DFT results

PBEsol run on ordered InP0.5As0.5 (R3m) finished: formation energy = -0.21 eV per atom
PBEsol run on wurtzite GaSb (P63mc), started as wurtzite finished: formation energy = -0.12 eV per atom [experiment: GaSb (zincblende, F-43m): formation enthalpy = -43.9 kJ/mol, or -0.227 eV/atom (300 K)]
PET-MAD-S 1.6 (machine-learned potential) run on Ca2AsI (R-3m) finished: formation energy = -1.71 eV per atom
LAK run on ZrTa3Si4 (Pmmm) (remark: doubtful: it includes the strain energy of another functional's geometry) finished: formation energy = -0.20 eV per atom
PBE run on filled skutterudite LaRu4As12 (Im-3) finished: formation energy = -0.48 eV per atom
PBE run on Cd3MgSe2Te2 (P3m1) finished: formation energy = -0.64 eV per atom
vdW-DF-C09 run on ScBi2AlO6 (R3) finished: formation energy = -2.31 eV per atom
r2SCAN run on RuNi3Cu2Al4 (P3m1) (remark: doubtful: it includes the strain energy of another functional's geometry) finished: formation energy = -0.31 eV per atom